Crystal; Symmetry; System; Functional; Remark; Result
tungstenite (WS2); No. 194; complex of a S vacancy and a N atom occupying a S lattice site, 2H polytype, at the measured lattice, charge -1, atom: S with 3 W at 2.37 to 2.39 Å, 3.2 Å from the defect; r²SCAN ΔSCF; such values missed their lab check, which had only other elements; "S 2p binding energy shift with respect to the pristine bulk -0.56 eV; initial-state contribution to the S 2p core-level shift relative to the perfect crystal -0.59 eV; final-state contribution to the S 2p core-level shift relative to the perfect crystal 0.03 eV"
2H-MoS2; No. 194; O atom occupying a S lattice site, 2H polytype, at the measured lattice, charge 0, atom: S with 3 Mo at 2.39 to 2.40 Å, 4.1 Å from the defect; HSE06 ΔSCF on r²SCAN geometries; such values missed their lab check, which had only other elements; S 2p binding energy shift with respect to the pristine bulk 0.07 eV
low quartz (SiO2); -; complex of a S atom occupying an O lattice site and a Ga atom occupying a Si lattice site, charge -1, atom: S with 1 Si at 2.04 Å and 1 Ga at 2.20 Å, part of the defect; HSE06 ΔSCF on r²SCAN geometries; such values missed their lab check, which had only other elements; S 2p core-level shift with respect to S_O in the 0 charge state -1.52 eV
Si; -; complex of a substitutional S atom and a substitutional Ge atom, charge 0, atom: S with 3 Si at 2.36 to 2.39 Å and 1 Ge at 2.77 Å, part of the defect; r²SCAN ΔSCF; "such values missed their lab check, which had only other elements; one k-point can split like atoms by about 0.3 eV; less sure, as charge may have moved towards the hole"; "S 2p core-level shift with respect to S_Si in the 0 charge state -0.09 eV; S 2p XPS shift due to final-state effects (referenced to sulfur substituting for silicon in the 0 charge state) 0.05 eV"